Formula  Case  Functional  Remark  Result
Σ7 (111) twist grain boundary in rock-salt TiN  -  DFT-PBEsol  not checked against measurements  grain boundary energy per unit area 1.810 J m⁻²
β-Sn (312) twin boundary  -  DFT-PBEsol  the same calculation in r2SCAN missed its lab check; may depend on the cell's size; sensitive to the k-points  grain boundary energy per unit area 0.199 J m⁻²
Σ31 (651)[-111] symmetric tilt grain boundary in diamond-cubic Si  -  DFT-HSE06  not checked against measurements; may depend on the cell's size  grain boundary energy per unit area 0.593 J m⁻²
Σ11 (441)/(-2-25)[1-10] asymmetric tilt grain boundary in fcc Cu  -  DFT-r2SCAN  this method missed its lab check; a lower structure may exist; may depend on the cell's size  grain boundary energy per unit area 0.736 J m⁻²; area-normalized excess volume 0.14 angstrom
the (311) twin boundary in C54 TiSi2  with a the shortest axis and c the longest  DFT-r2SCAN  not checked against measurements  grain boundary energy per unit area 1.215 J m⁻²; area-normalized excess volume 0.20 angstrom
Σ27 (115)[1-10] symmetric tilt grain boundary in fluorite CoSi2  -  DFT-PBEsol  not checked against measurements; may include another fault beside the boundary; a lower structure may exist  grain boundary energy per unit area 0.977 J m⁻²
[010](102) symmetrical tilt boundary in rutile-type SnO₂  -  DFT-r2SCAN  not checked against measurements  grain boundary energy per unit area 1.473 J m⁻²; BFV (boundary free volume per unit area) -0.01 angstrom
Σ53 (6-41)[11-2] symmetric tilt grain boundary in fcc Al  -  RPBE  the same calculation in r2SCAN missed its lab check  grain boundary energy per unit area 0.455 J m⁻²
Σ5 (430)/(100)[001] asymmetric tilt grain boundary in CsCl-type RuAl  -  DFT-PBEsol  not checked against measurements; may depend on the cell's size  grain boundary energy per unit area 1.436 J m⁻²
the (116)[1-10] symmetric tilt grain boundary in C11b WSi2  -  DFT-r2SCAN  not checked against measurements  grain boundary energy per unit area 1.271 J m⁻²; area-normalized excess volume 0.16 angstrom
Σ5 (001) twist grain boundary in rock-salt TaC  -  RPBE  not checked against measurements  grain boundary energy per unit area 2.096 J m⁻²
Σ3 [11̄0]((111̄)/(1̄1̄5)) asymmetric tilt GB of fcc Ag  -  RPBE  the same calculation in r2SCAN missed its lab check; a lower structure may exist; may depend on the cell's size; the boundary is a wide layer  grain boundary energy per unit area 0.345 J m⁻²
the Σ3 (77-2)/(1 1 10)[1-10] asymmetric tilt grain boundary in bcc Ta  -  DFT-PBEsol  the same calculation in r2SCAN missed its lab check  grain boundary energy per unit area 1.103 J m⁻²
fcc Rh Σ13(510)[001] STGB  -  DFT-PBEsol  the same calculation in r2SCAN missed its lab check  grain boundary energy per unit area 1.761 J m⁻²
rock-salt MgO Σ17 (223)[11̄0] symmetric tilt grain boundary  -  DFT-PBEsol  not checked against measurements  grain boundary energy per unit area 2.241 J m⁻²
asymmetric 61.9° grain boundary (1 -5 5)/(-7 -1 1) (Σ17) in L12 Zr3Al  -  DFT-r2SCAN  not checked against measurements; may depend on the cell's size  grain boundary energy per unit area 0.7 J m⁻²